When C10H14MnN8O2 (P-1) is calculated with r2SCAN + SOC, the anisotropy constant K is 0.011 MJ/m³ and the magnetocrystalline anisotropy energy is 0.024 meV per magnetic atom.

When tetragonal Fe$_{4}$PdAl$_{5}$ (P4/mmm) is calculated with r2SCAN + SOC, the anisotropy constant K is 0.42 MJ/m³ and the magnetocrystalline anisotropy energy is 0.082 meV per magnetic atom.

When rhombohedral YCo$_{3}$ (R$\bar{3}$m) is calculated with r2SCAN + SOC, the anisotropy constant K is -0.92 MJ/m³ and the magnetocrystalline anisotropy energy is -0.13 meV per magnetic atom.

When monoclinic C$_{14}$H$_{14}$MnN$_{2}$O$_{5}$S$_{2}$ (C2/c) is calculated with r2SCAN + SOC, the anisotropy constant K is 0.0020 MJ/m³ and the magnetocrystalline anisotropy energy is 0.0048 meV per magnetic atom.

We ran r2SCAN + SOC on triclinic OsHCl$_{6}$ (P$\bar{1}$) and found that its anisotropy constant K is 0.23 MJ/m³ and its magnetocrystalline anisotropy energy is 0.26 meV per magnetic atom.

When rhombohedral RhPtCu$_{2}$ (R$\bar{3}$m) is calculated with r2SCAN + SOC, the anisotropy constant K is -1.30 MJ/m³ and the magnetocrystalline anisotropy energy is -0.43 meV per magnetic atom.

We ran r2SCAN + SOC on orthorhombic Zr$_{6}$TiRh$_{5}$ (Immm) and found that its anisotropy constant K is 0.013 MJ/m³ and its magnetocrystalline anisotropy energy is 0.017 meV per magnetic atom.

When orthorhombic AgCrZrSe$_{4}$ (Imma) is calculated with r2SCAN + SOC, the anisotropy constant K is 0.013 MJ/m³ and the magnetocrystalline anisotropy energy is 0.013 meV per magnetic atom.